Compound	Symmetry	Functional	Result
alpha-Hg2MoO4	C2/c	r²SCAN	crystal density 8.09 g cm⁻³; atomisation energy per atom 3.94 eV per atom
orthorhombic B<sub>2</sub>HLi<sub>3</sub>	Cmcm, orthorhombic	GGA-PBE	crystal density 1.16 g cm⁻³; E<sub>hull</sub> (compound itself excluded from the hull) 117 meV/atom; atomisation energy per atom 3.40 eV per atom; electronic density of states at the Fermi level N(E<sub>F</sub>) 0.06 per eV per atom